{"formula": "α-diarsenic tritelluride", "sg": "C2/m", "case": "Y_{As}, on the 4i site with 3 Te neighbours at a mean 2.67 Å", "xc": "HSE", "distance from the Y atom to its nearest neighbour, Te (charge 0) [Å]": 3.01, "displacement of the Y atom from the lattice site (charge 0) [Å]": 0.84}